First-principles data

With r2SCAN with HSE06 band edges, we obtain for Li on Sr's site in Ruddlesden-Popper Sr2SnO4 [I4/mmm] a unpaired electrons (charge +1) of 0.00, a unpaired electrons (charge 0) of 1 and a unpaired electrons (charge -1) of 0.00.
Calculations on Nb on the W site in α-La2W2O9 (site 2i at 0.34 0.35 0.8) with r2SCAN with HSE06 band edges yield a unpaired electrons (charge +1) of 0.00, a unpaired electrons (charge 0) of 1 and a unpaired electrons (charge -1) of 0.00.
With r2SCAN+rVV10 with HSE06 band edges, we obtain for Li on the Mg site in AgMg2AlTe4 [I-42m] (remark: further charges may be stable) a unpaired electrons (charge 0) of 1 and a unpaired electrons (charge -1) of 0.00.
Calculations on a Se self-interstitial in ordered Mg0.5Zn0.5Se [R3m] with r2SCAN+rVV10 with HSE06 band edges yield a unpaired electrons (charge +2) of 0.00, a unpaired electrons (charge +1) of 1 and a unpaired electrons (charge 0) of 0.00.
Calculations on a Sr self-interstitial in Sr5Ga6O14 [P2_1/c] with r2SCAN with HSE06 band edges (remark: further charges may be stable) yield a unpaired electrons (charge +2) of 0.00 and a unpaired electrons (charge +1) of 1.
Calculations on La on the Ba site in ordered Ba0.5Ca0.5O [Pnma] with r2SCAN with HSE06 band edges (remark: further charges may be stable) yield a unpaired electrons (charge +1) of 0.00 and a unpaired electrons (charge 0) of 1.
With r2SCAN with HSE06 band edges, we obtain for O vacancy in Pr2MoB2O9 [P-1] (site 2i at 0.36 0.06 0.38) (remark: further charges may be stable) a unpaired electrons (charge +2) of 0.00, a unpaired electrons (charge +1) of 1 and a unpaired electrons (charge 0) of 0.00.
Calculations on a Ge antisite on the Zn site in ZnGeO3 ilmenite with r2SCAN with HSE06 band edges yield a unpaired electrons (charge +2) of 0.00, a unpaired electrons (charge +1) of 1 and a unpaired electrons (charge 0) of 0.00.